Simulation summary

* Cu2AuIn (space group Pmmn): DFT-r2SCAN real part of the dielectric function at 633 nm -12, absorptive part ε2 of the complex permittivity for 633 nm light 6.6
* NaIn2WF8 (space group C2/m): r²SCAN+U shifted to the HSE06 gap long-wavelength refractive index 2.65, optical dielectric constant 7.02, refractive index at 589 nm 1.12, long-wavelength birefringence 1.940, double refraction for 589 nm light 1.667, E_onset (direct absorption, α = 1/μm) 1.01 eV
* NaLiFe₂P₂ (space group P4mm): DFT-HSE06 computed minimum vertical gap between the valence and conduction bands 1.10 eV
* La2Pt3Ge4Si (space group P-4m2): DFT-r2SCAN Vzz at the La nucleus -3.79 ×10²¹ V/m², EFG asymmetry (La) 0.59, absolute value of eQV_zz/h at the lanthanum nucleus 18.9 MHz, max. NQR freq. (La) 3.90 MHz, Vzz at the Si nucleus -5.89 ×10²¹ V/m², EFG asymmetry (Si) 0.00
* glaserite-type Na₂BaMg(PO₄)₂ (space group P3̄m1): DFT-r2SCAN absolute value of eQV_zz/h at the barium nucleus 73.9 MHz, max. NQR freq. (Ba) 37.0 MHz, Vzz at the Mg nucleus 0.024 ×10²¹ V/m², EFG asymmetry (Mg) 0.00, absolute value of eQV_zz/h at the magnesium nucleus 0.113 MHz, max. NQR freq. (Mg) 0.034 MHz
* MnTa3S6 (space group P6322): DFT-r2SCAN Fermi-level density of states 0.27 per eV per atom
* SrCaZn₂As₃ (space group C2/m): DFT-r2SCAN b-axis hole mass mh,b 0.20 m_0, effective hole mass along a direction tilted 13° from the normal to the a–b plane 0.61 m_0, valence-band hole effective mass at an angle of 13° to a 4.0 m_0
* Fe2RhO6 (space group P42/mnm): r²SCAN+U interband imaginary permittivity ε″ at 3 eV 6.1, interband imaginary permittivity ε″ at 5 eV 5.8
* Sn₂TeI₂ (space group R3̄m): r²SCAN+rVV10 valence-band hole effective mass within the ab plane 0.24 m_0, hole effective mass along the c axis 0.62 m_0
* Sc₃Ni₂Al₄ (space group P6̄): DFT-r2SCAN average QTAIM atomic volume of Sc 11.4 Å³, average QTAIM atomic volume of Ni 24.0 Å³, average QTAIM atomic volume of Al 16.7 Å³
* K₃LiNp₂Te₆ (space group C2/m): r²SCAN+rVV10 distance between the nearest neptunium and tellurium atoms 3.06 Å, distance between the nearest lithium and tellurium atoms 3.13 Å, distance between the nearest potassium and tellurium atoms 3.46 Å
* Nb₃Ru₄Ge (space group R3̄m): DFT-r2SCAN real part of the dielectric function at 633 nm 16, absorptive part ε2 of the complex permittivity for 633 nm light 36
* K₂Ag₂TeO₆ (space group C2/m): DFT-HSE06 highest Ag on-site moment magnitude within atom-centered spheres 0.45 μ_B, highest O on-site moment magnitude within atom-centered spheres 0.18 μ_B
* Mn₂Os(CN)₆ (space group P3̄1m): DFT-r2SCAN shear modulus G 29.3 GPa, elastic modulus 77.2 GPa, lateral contraction ratio ν 0.32, density ρ 3.56 g cm⁻³, bulk modulus B 66.2 GPa, elastic anisotropy index Aᵁ 1.5
* Pt₂NbAl (space group P4/mmm): DFT-r2SCAN absolute value of eQV_zz/h at the aluminum nucleus 0.257 MHz, max. NQR freq. (Al) 0.077 MHz
* Mg₃₀MnFeO₃₂ (space group P4/mmm): r²SCAN+U in-plane (ab) electron effective mass 17 m_0, electron effective mass me* along the c direction 9.2 m_0